Calculated properties

Hf3Mo2Pd (Cmmm); DFT-r2SCAN; lattice constant a 4.747 Å; unit cell dimension b 13.81 Å; c lattice constant 3.302 Å; density 12.79 g/cc; average nearest-neighbor distance ⟨dNN⟩ 2.821 Å; shortest nearest-neighbor distance 2.811 Å
CoTi6Se2 (P-62m, #189); DFT-PBEsol; lowest zone-center optical phonon frequency (negative if imaginary) 148.5 1/cm